Calculated properties

compound; case; method; remark; harmonic wavenumber [cm-1]
OH-terminated α-cristobalite SiO2(101) with 4.9 single Si-OH groups per nm²; "band of the O-H stretch of weakly hydrogen-bonded OH bonded to Si (the lower in wavenumber of 2 such; one mode per cell) at the reacting site before the step Mg-O-H* + Hf(NMe2)4 → Mg-O-Hf(NMe2)3* + HNMe2 (earlier: MgCp2 binds at O-H and loses Cp as CpH, then H2O replaces the grafted group's Cp with OH, releasing CpH), 1.6 nm² cell"; DFT (PBEsol); "such values missed their lab check in r2SCAN+rVV10; other bonds also changed, which the equation doesn't show"; 3427